First-principles data

crystal  space group  case  functional  result
Sc3Zn2Ga  P-3m1  +1.6% biaxial strain in the (0001) plane  r2SCAN  lowest optical phonon frequency at Γ (imaginary shown as negative) 101.3 cm-1
IrSi  Pnma  on the lattice of NiSi  r2SCAN  nearest-neighbor distance averaged over all atoms 2.290 Å; avg. NN distance at the Ir site (10 neighbors) 2.475 Å